Y-Pd-Ga compound Y2PdGa (P4/mmm, #123), (110) surface, thickness t = 4.9 Å / WC (remark: doubtful: it includes the strain energy of another functional's geometry) / γ_surf 1.19 J m-2
strontium copper oxide (Sr3Cu2O5) (Immm, #71), (010) surface, thickness t = 7.8 Å / HSE06 hybrid DFT (remark: doubtful: it includes the strain energy of another functional's geometry) / γ_surf 0.92 J m-2
La6CuSe5 (C2/m), (010) surface, 19.1 Å film / r2SCAN+D4 / γ_surf 0.98 J m-2
CaAg2Ga2 (P4/nmm), (100) surface, 4.3 Å film / GAM (remark: doubtful: it includes the strain energy of another functional's geometry) / γ_surf 0.54 J m-2
F6Ge2Pb (C2/m, #12), (010) surface, thickness t = 10.4 Å / GGA-PBEsol / γ_surf 0.04 J m-2
NiAs-type CoSb (P63/mmc), (11-20) surface, 3.8 Å film / DFT-LDA (remark: doubtful: it includes the strain energy of another functional's geometry) / γ_surf 1.37 J m-2
Ti-Pt-Zn compound Ti2Pt3Zn (C2/m, #12), (100) surface, thickness t = 4.1 Å / SOGGA (remark: doubtful: it includes the strain energy of another functional's geometry) / γ_surf 2.16 J m-2
V-Ru compound V7Ru5 (Cmmm, #65), (010) surface, thickness t = 12.6 Å / HSE06 hybrid DFT (remark: doubtful: it includes the strain energy of another functional's geometry) / γ_surf 2.64 J m-2
InAl4P4As (Imm2), (010) surface, 7.9 Å film / GGA-PBEsol / γ_surf 0.87 J m-2
InPd2RhSn2Y3 (Amm2, #38), (010) surface, thickness t = 13.3 Å / SOGGA (remark: doubtful: it includes the strain energy of another functional's geometry) / γ_surf 1.49 J m-2
BiKSSe (R3m, #160), (11-20) surface, thickness t = 6.2 Å / r2SCAN meta-GGA / γ_surf 0.50 J m-2
Ti-Ru compound Ti3Ru (P4/mmm, #123), (110) surface, thickness t = 8.6 Å / r2SCAN+SOC / γ_surf 2.03 J m-2
IrCu3 (P4/nmm), (100) surface, 6.7 Å film / SG4 (remark: doubtful: it includes the strain energy of another functional's geometry) / γ_surf 2.40 J m-2
Hf-Cu compound HfCu2 (P6/mmm, #191), (10-11) surface, thickness t = 11.2 Å / r2SCAN meta-GGA / γ_surf 1.81 J m-2
Co-Pt-Ni compound CoPt2Ni3 (Cm, #8), (010) surface, thickness t = 7.9 Å / r2SCAN+rVV10 (remark: doubtful: it includes the strain energy of another functional's geometry) / γ_surf 2.57 J m-2
Ir3Ge (I4/mcm), (101) surface, 6.6 Å film / r2SCAN meta-GGA / γ_surf 2.06 J m-2